- beta-gold monoselenide(001) slab, half a plane of Au termination above Se: r2SCAN+rVV10 outer atoms move out from slab middle (Au) -1.10 Å
- A15 AuV3(100) slab, half a plane of V termination above V2Au: r²SCAN tensile surface stress averaged over directions 1.0 N/m
- Cl4CoMg in P2/m, #10: r2SCAN+U+rVV10 calculated layer band gap 3.31 eV, calculated layer least direct gap 3.37 eV
- BaCoO2 in P3121, #152: r2SCAN+U nearest neighbours (Co–O) 1.93 Å, nearest neighbours (Ba–O) 2.67 Å